Computed values

[r2SCAN+rVV10] lead adatom on molybdenum (110) (remark: this method missed its lab check on barriers): minimum activation energy for surface diffusion by hopping = 0.312 eV
[DFT-PBEsol] single Mn atom adsorbed on the Al(111) surface at a biaxial tensile strain of 1.5% (remark: not checked against measurements): minimum activation energy for surface diffusion by hopping = 0.050 eV
[RPBE] individual V atom on the (111) surface of Rh (remark: the same calculation in r2SCAN+rVV10 missed its lab check on barriers): minimum activation energy for surface diffusion by hopping = 0.373 eV
[RPBE] adsorbed Ga monomer on TiN(111) with a full NH overlayer that continues the N sublattice (remark: the same calculation in r2SCAN+rVV10 missed its lab check on barriers; an idealized termination): minimum activation energy for surface diffusion by hopping = 0.318 eV
[rev-vdW-DF2] single Ru adatom on clean InAs(110) (remark: the same calculation in r2SCAN+rVV10 missed its lab check on barriers; the adatom is metastable, as it's lower once it enters or rearranges the surface; it may sink or react before it hops; functionals disagree on its spin): minimum activation energy for surface diffusion by hopping = 0.876 eV
[rev-vdW-DF2] single platinum adatom on the silicon (100)-(2×1) surface with one hydrogen atom bonded to every dimer atom (remark: the same calculation in r2SCAN+rVV10 missed its lab check on barriers; the adatom is metastable, as it's lower once it enters or rearranges the surface; it may sink or react before it hops): minimum activation energy for surface diffusion by hopping = 0.487 eV, hopping diffusion barrier along the second easiest direction = 0.848 eV
[HSE06//r2SCAN+rVV10] single Pt adatom on a WS2 monolayer (remark: the same calculation in r2SCAN+rVV10 missed its lab check on barriers): minimum activation energy for surface diffusion by hopping = 0.464 eV
[r2SCAN+rVV10] lone Mo adatom on 3% biaxially compressed Au(111) (remark: not checked against measurements; the adatom is metastable, as it's lower once it enters or rearranges the surface): minimum activation energy for surface diffusion by hopping = 0.028 eV
[DFT-PBEsol] Ni/ML-MoS2 (single adatom) at 3% biaxial tension (remark: the same calculation in r2SCAN+rVV10 missed its lab check on barriers): minimum activation energy for surface diffusion by hopping = 0.822 eV
[r2SCAN+rVV10] single Pt adatom on clean ZrN(100) (remark: this method missed its lab check on barriers; the program warned about an electronic state): minimum activation energy for surface diffusion by hopping = 0.259 eV
[RPBE] lone Co adatom on 1.5% biaxially compressed Ru(0001) (remark: not checked against measurements): minimum activation energy for surface diffusion by hopping = 0.225 eV